YPt2Al (space group R-3m), (11-20) surface, 6.5 Å film | DFT (r2SCAN) | surface energy: 1.5 J/m2
monoclinic Zr$_{6}$FeZn (space group C2/m), neutral point defect V$_{Zr}$ (12-fold site), pure-element reservoirs, 32-atom supercell | hybrid DFT (HSE06) (remark: doubtful: it includes the strain energy of another functional's geometry) | formation energy: 2.3 eV